{"formula": "α-cristobalite SiO2(101) with 4.9 single silanols per nm²", "case": "reaction Si-O-H* + InMe3 → Si-O-InMe2* + CH4 (next cycle's ligand exchange; following O-H* + SiCl4 → O-SiCl3* + HCl and then O-SiCl3* + H2O → O-SiCl2(OH)* + HCl and then O-SiCl2(OH)* + H2O → O-SiCl(OH)2* + HCl and then O-SiCl(OH)2* + H2O → O-Si(OH)3* + HCl; the grafted Si is bonded to one O of the surface), 1.63 nm² cell", "xc": "transition-state theory on HSE06-D3(BJ)//r2SCAN+rVV10 with a CCSD(T) cluster correction", "remark": "r2SCAN+rVV10 missed its lab check on barriers", "log10 of the rate of crossing the barrier in s⁻¹ (from the gas at 1 Torr, per free site, 100 °C)": 2.6, "log10 of the rate of crossing the barrier in s⁻¹ (from the gas at 1 Torr, per free site, 200 °C)": 2.2, "log10 of the rate of crossing the barrier in s⁻¹ (from the gas at 1 Torr, per free site, 300 °C)": 2.0, "log10 of the rate of crossing the barrier in s⁻¹ (from the gas at 1 Torr, per free site, 400 °C)": 1.8, "log10 of the rate constant of crossing the barrier in s⁻¹ (from the adsorbed state, 100 °C)": 2.9, "log10 of the rate constant of crossing the barrier in s⁻¹ (from the adsorbed state, 200 °C)": 5.0}
{"formula": "Ge(111), with one H on each top Ge atom", "case": "etch step (*Ge)2GeCl2 + HCl(g) → (*Ge)GeCl3 + *GeH (HCl breaking the Ge-Ge back bond; once the site has reacted with 1 HCl), 1.25 nm² cell", "xc": "transition-state theory on r2SCAN+rVV10", "remark": "this method missed its lab check on barriers", "log10 of the rate of crossing the barrier in s⁻¹ (from the gas at 1 Torr, per free site, 25 °C)": -20.9, "log10 of the rate of crossing the barrier in s⁻¹ (from the gas at 1 Torr, per free site, 250 °C)": -10.5, "log10 of the rate of crossing the barrier in s⁻¹ (from the gas at 1 Torr, per free site, 600 °C)": -4.8, "log10 of the rate constant of crossing the barrier in s⁻¹ (from the adsorbed state, 25 °C)": -15.4, "log10 of the rate constant of crossing the barrier in s⁻¹ (from the adsorbed state, 250 °C)": -3.5}
{"formula": "HfF4(100) surface", "case": "ligand transfer F* + HBr → Br* + HF, which hands Br to a top Hf atom (originally bonded to 6 F), 1.52 nm² cell", "xc": "transition-state theory on RPBE//r2SCAN+rVV10", "remark": "r2SCAN+rVV10 missed its lab check on barriers; a lower path may exist", "log10 of the rate of crossing the barrier in s⁻¹ (from the gas at 1 Torr, per free site, 150 °C)": -4.4, "log10 of the rate of crossing the barrier in s⁻¹ (from the gas at 1 Torr, per free site, 250 °C)": -3.1, "log10 of the rate of crossing the barrier in s⁻¹ (from the gas at 1 Torr, per free site, 350 °C)": -2.3}
{"formula": "pristine Al(111) surface", "case": "etch step CH3F(g) → CH3 (on 1 Al) + F (on 1 Al) (CH3F breaking its C-F bond), 1.10 nm² cell", "xc": "transition-state theory on r2SCAN+rVV10", "remark": "not checked against measurements", "log10 of the rate of crossing the barrier in s⁻¹ (from the gas at 1 Torr, per free site, 25 °C)": -3.3, "log10 of the rate of crossing the barrier in s⁻¹ (from the gas at 1 Torr, per free site, 250 °C)": -0.4, "log10 of the rate of crossing the barrier in s⁻¹ (from the gas at 1 Torr, per free site, 600 °C)": 1.5, "log10 of the rate constant of crossing the barrier in s⁻¹ (from the adsorbed state, 25 °C)": 3.5, "log10 of the rate constant of crossing the barrier in s⁻¹ (from the adsorbed state, 250 °C)": 7.3}
{"formula": "otherwise clean (110)-oriented InAs surface", "case": "reaction H2(g) + CH3* → H* + CH4(g) (exchange with a surface group; the molecule's H atom bonds to the surface group's C atom, and the rest of the molecule stays on the surface) at a surface In atom, a neighbouring As bears H, 1.57 nm² cell", "xc": "transition-state theory on RPBE//r2SCAN+rVV10", "remark": "not checked against measurements", "log10 of the rate of crossing the barrier in s⁻¹ (from the gas at 1 Torr, per free site, 400 °C)": -7.6, "log10 of the rate of crossing the barrier in s⁻¹ (from the gas at 1 Torr, per free site, 550 °C)": -5.6, "log10 of the rate of crossing the barrier in s⁻¹ (from the gas at 1 Torr, per free site, 700 °C)": -4.3}
{"formula": "H-covered Si(110) with one adatom bound to each topmost Si", "case": "etch step (*Si)(*SiH)2Si(NH2) + HCl(g) → (*Si)(*SiH)SiCl(NH2) + *SiH2 (HCl breaking the Si-Si chain bond), 1.25 nm² cell", "xc": "transition-state theory on HSE06-D3(BJ)//r2SCAN+rVV10 with a CCSD(T) cluster correction", "remark": "r2SCAN+rVV10 missed its lab check on barriers", "log10 of the rate of crossing the barrier in s⁻¹ (from the gas at 1 Torr, per free site, 25 °C)": -22.9, "log10 of the rate of crossing the barrier in s⁻¹ (from the gas at 1 Torr, per free site, 250 °C)": -11.9, "log10 of the rate of crossing the barrier in s⁻¹ (from the gas at 1 Torr, per free site, 600 °C)": -5.9, "log10 of the rate constant of crossing the barrier in s⁻¹ (from the adsorbed state, 25 °C)": -17.3, "log10 of the rate constant of crossing the barrier in s⁻¹ (from the adsorbed state, 250 °C)": -4.3, "log10 of the rate constant of crossing the barrier in s⁻¹ (from the adsorbed state, 600 °C)": 2.6}
{"formula": "adsorbate-free anatase TiO2(101)", "case": "etch step NF3(g) → F (on 1 Ti) + F (on 2 Ti) + NF (on 1 O), which frees NOF, with the surface's Ti-O and Ti-O parted (NF3 breaking its N-F bond), 1.16 nm² cell", "xc": "transition-state theory on ωB97M-V//r2SCAN+rVV10", "remark": "not checked against measurements", "log10 of the rate of crossing the barrier in s⁻¹ (from the gas at 1 Torr, per free site, 25 °C)": -11.8, "log10 of the rate of crossing the barrier in s⁻¹ (from the gas at 1 Torr, per free site, 250 °C)": -6.0, "log10 of the rate of crossing the barrier in s⁻¹ (from the gas at 1 Torr, per free site, 600 °C)": -2.7, "log10 of the rate constant of crossing the barrier in s⁻¹ (from the adsorbed state, 25 °C)": -7.1, "log10 of the rate constant of crossing the barrier in s⁻¹ (from the adsorbed state, 250 °C)": 1.2, "log10 of the rate constant of crossing the barrier in s⁻¹ (from the adsorbed state, 600 °C)": 5.7}
{"formula": "clean InN(10-10) surface", "case": "reaction GeH4(g) → GeH3* + H* (dissociative adsorption; GeH3 goes to the In atom and H to the N atom) at two bonded surface atoms (bare In and bare N), 1.61 nm² cell", "xc": "transition-state theory on RPBE//r2SCAN+rVV10", "remark": "r2SCAN+rVV10 missed its lab check on barriers; the saddle may be that of another motion", "log10 of the rate of crossing the barrier in s⁻¹ (from the gas at 1 Torr, per free site, 400 °C)": 0.3, "log10 of the rate of crossing the barrier in s⁻¹ (from the gas at 1 Torr, per free site, 550 °C)": 0.9, "log10 of the rate of crossing the barrier in s⁻¹ (from the gas at 1 Torr, per free site, 700 °C)": 1.3, "log10 of the rate constant of crossing the barrier in s⁻¹ (from an intermediate, 400 °C)": 4.1, "log10 of the rate constant of crossing the barrier in s⁻¹ (from an intermediate, 550 °C)": 5.7, "log10 of the rate constant of crossing the barrier in s⁻¹ (from an intermediate, 700 °C)": 6.8}
{"formula": "hydrogen-covered GaN(000-1)", "case": "reaction GeH4(g) + H* → GeH3* + H2(g) (exchange with a surface group; the molecule's Ge atom gives one of its own H atoms to the leaving group, and takes the surface's) at a surface N atom, H on three top atoms in four, 1.05 nm² cell", "xc": "transition-state theory on ωB97M-V//r2SCAN+rVV10", "remark": "not checked against measurements; a lower path may exist", "log10 of the rate of crossing the barrier in s⁻¹ (from the gas at 1 Torr, per free site, 700 °C)": -6.8, "log10 of the rate of crossing the barrier in s⁻¹ (from the gas at 1 Torr, per free site, 900 °C)": -4.3, "log10 of the rate of crossing the barrier in s⁻¹ (from the gas at 1 Torr, per free site, 1100 °C)": -2.4, "log10 of the rate constant of crossing the barrier in s⁻¹ (from an intermediate, 700 °C)": -2.4, "log10 of the rate constant of crossing the barrier in s⁻¹ (from an intermediate, 900 °C)": 0.5, "log10 of the rate constant of crossing the barrier in s⁻¹ (from an intermediate, 1100 °C)": 2.6}
{"formula": "fluorinated α-Al2O3(0001), with 10.2 F per nm²", "case": "ligand transfer F* + BCl3 → Cl* + BFCl2, which hands Cl to a top Al atom (originally bonded to 2 O and 2 F), 1.37 nm² cell", "xc": "transition-state theory on HSE06-D3(BJ)//r2SCAN+rVV10", "remark": "r2SCAN+rVV10 missed its lab check on barriers; a lower path may exist; the starting site has a lower form", "log10 of the rate of crossing the barrier in s⁻¹ (from the gas at 1 Torr, per free site, 250 °C)": 4.6, "log10 of the rate of crossing the barrier in s⁻¹ (from the gas at 1 Torr, per free site, 350 °C)": 4.1, "log10 of the rate constant of crossing the barrier in s⁻¹ (from the adsorbed state, 150 °C)": 11.9, "log10 of the rate constant of crossing the barrier in s⁻¹ (from the adsorbed state, 250 °C)": 12.1}
{"formula": "MoO3(010) (α phase, bare surface)", "case": "ligand transfer O* + WOF4 → O-WOF3* + F*, which hands F to a top Mo atom (originally bonded to 6 O), 1.29 nm² cell", "xc": "transition-state theory on ωB97M-V//r2SCAN+rVV10", "remark": "not checked against measurements; a higher saddle may lie on the way; a lower path may exist; the slab may be too thin", "log10 of the rate of crossing the barrier in s⁻¹ (from the gas at 1 Torr, per free site, 150 °C)": -8.2, "log10 of the rate of crossing the barrier in s⁻¹ (from the gas at 1 Torr, per free site, 250 °C)": -6.6, "log10 of the rate of crossing the barrier in s⁻¹ (from the gas at 1 Torr, per free site, 350 °C)": -5.5, "log10 of the rate constant of crossing the barrier in s⁻¹ (from the adsorbed state, 150 °C)": -2.9, "log10 of the rate constant of crossing the barrier in s⁻¹ (from the adsorbed state, 250 °C)": 0.0, "log10 of the rate constant of crossing the barrier in s⁻¹ (from the adsorbed state, 350 °C)": 1.9}
{"formula": "amorphous InGaZnO4 with 6.9 OH per nm²", "case": "reaction O-H* + Si2Cl6 → O-Si(SiCl3)Cl2* + HCl (first ligand exchange; SiCl3 = trichlorosilyl), 1.16 nm² cell", "xc": "transition-state theory on r2SCAN+rVV10", "remark": "this method missed its lab check on barriers; a barrierless path may exist; a higher saddle may lie on the way; a lower path may exist; one patch of a glass that a learned potential made", "log10 of the rate of crossing the barrier in s⁻¹ (from the gas at 1 Torr, per free site, 200 °C)": 4.3, "log10 of the rate of crossing the barrier in s⁻¹ (from the gas at 1 Torr, per free site, 300 °C)": 3.5, "log10 of the rate of crossing the barrier in s⁻¹ (from the gas at 1 Torr, per free site, 400 °C)": 2.9}